| Compound | Space group | System | Theory | Remark | PL peak position for radiative hole capture by the +4 charge state [eV] |
|---|---|---|---|---|---|
| PZT 50/50 | R3m | tungsten interstitial (W(i)) | r2SCAN with HSE06 band edges | a lower state may be missing; such peaks were too low in GaN | 0.89 |